Compound; Space group; Theory; Mass per unit volume [g cm⁻³]; Decomposition energy ΔE_d (compound minus competing phases) [meV/atom]; E_coh [eV atom⁻¹]; measured
monoclinic Sr2LuSbO6; P21/c, monoclinic; DFT (r2SCAN); 6.87; -83; 5.70; Sr2LuSbO6 (cubic, Fm-3m): density 6.9 g/cm³